DFT results

Calculations on a Ga atom (with a share of the trapped electrons; neighbours O at 1.86, 1.87 and 1.94 Å; nearest metal In at 2.76 Å; 1.69 Å from the defect) at an O vacancy (charge 0; the missing O was bonded to 2 In and 2 Ga; nearest metals Ga at 1.7 Å, In at 1.8 Å, In at 2.4 Å, Ga at 2.5 Å and In at 3.3 Å) in low-density amorphous InGaZnO₄ (5.53 g/cm³) with r2SCAN ΔSCF (remark: not checked against measurements; a learned potential made the glass) yield a Ga 2p core-level shift (CLS) from the mean Ga binding energy in the pristine film of -0.46 eV.